First-principles data

Q: What does r²SCAN+rVV10 give for the reaction Si-O + CH3OH → Si-OCH3 + H-O of one molecule with one Si-O bond in H-free a-SiO_xC_y with 9 at.% C (cell composition Si₄₂C₁₀O₆₄) (at one 1.68 Å bond picked for a low product, with the attacked Si bonded to 3 O and 1 C, and the leaving O to 2 Si at an angle of 125° to the bond, at the transition state) (remark: the glass is a bond-switching model)?
A: The imaginary frequency (rest of the glass fixed) is 217 cm⁻¹, the Si–O distance for the scissile bond (attacked to departing atom) is 2.18 angstrom, the Si–O_mol distance at the attacked Si is 1.82 angstrom, the O–H distance (O from the molecule, H the transferred atom) is 1.07 angstrom and the O(leaving)–H(transferred) distance is 1.39 angstrom.

Q: What does r²SCAN+rVV10 give for the reaction Si-N + CH3OH → Si-OCH3 + H-N of one molecule with one Si-N bond in SiOCN glass (H atomic fraction 11%, model stoichiometry Si₄₀O₄₀N₁₈C₁₀H₁₄) (at one 1.75 Å bond picked for a low product, with the attacked Si bonded to 2 O and 2 N, and the leaving N to 3 Si at angles of 125° and 126° to the bond, at the transition state) (remark: the glass is a bond-switching model)?
A: The imaginary frequency (rest of the glass fixed) is 886 cm⁻¹, the Si–N distance for the scissile bond (attacked to departing atom) is 1.90 angstrom, the Si–O_mol distance at the attacked Si is 1.95 angstrom, the O–H distance (O from the molecule, H the transferred atom) is 1.29 angstrom and the N(leaving)–H(transferred) distance is 1.22 angstrom.